compound	symmetry	system	functional	formation energy from the elements [eV per atom]	measured
Ba3U4O13	I4/mmm	-	r²SCAN	-3.4	-
monoclinic Ti2CrO5	C2/m	-	r2SCAN+U	-2.9	-
cubic Zn2C	Fm-3m	-	r²SCAN	0.6	-
Sr2GeN2	Cmce	-	r2SCAN+rVV10	-0.9	-
orthorhombic Pt2PbO6	Pnnm	no spin	r²SCAN	-0.7	-
trigonal Bi2Eu2Te2S3	P-3m1	-	r2SCAN+D3	-1.3	-
monoclinic GaPd2Br7	C2/m	-	r2SCAN+rVV10	-0.6	-
TaSbO3	P1	no spin	r2SCAN+D4	-2.2	-
rhombohedral RbClO3 (rubidium chlorate)	R3m	-	r2SCAN+rVV10	-0.9	formation enthalpy = -392.4 kJ/mol (298 K)
SbSeCl9	C2/m	-	r2SCAN+D4	-0.7	-
triclinic Fe3Na2O6	P-1	-	r²SCAN	-1.6	-
hexagonal Co3Ce2Si	P6_3/mmc	-	GGA-PBE	-0.5	-
hexagonal InPd2La	P6_3/mmc	-	r²SCAN	-0.8	-
Cs2Te5	Cmcm	-	HSEsol	-0.6	-
rhombohedral Al3RuCe2	R-3m	-	GGA-PBE	-0.5	-
orthorhombic ZrSi2 (zirconium disilicide)	Fddd	-	GGA-PBE	-0.6	ZrSi2 (Cmcm): formation enthalpy = -159 kJ/mol (298 K)
Cs2Zn3TeS3	Cm	-	r2SCAN+rVV10	-1.1	-
monoclinic K5IO6	Cm	-	GGA-PBE	-1.2	-
triclinic MoO4H3	P1	-	r2SCAN+D4	-1.4	-
ZrRuTe	F-43m	-	GGA-PBE	-0.7	-
trigonal Fe4K2O7	P-31m	-	r2SCAN+rVV10	-1.8	-
tetragonal Ni3MnH2	P4/mmm	-	r²SCAN	-0.1	-
Li4OsN4	P42/nmc	-	GGA-PBE	-0.3	-
monoclinic MnNaP2O7	C2	-	r2SCAN+U	-2.4	-